DFT results

Si→C substitution at the CoSi<sub>2</sub>(001)/Si(001) interface (0.5 ML Co model) (1.69×10¹⁴ cm⁻²) was studied in r²SCAN (remark: another sort of site lies lower; a lone dopant may differ; an idealized interface; this method failed its lab check), where its change in the conduction-band Schottky barrier with dopant segregation (doped − undoped) equals 0.00 eV.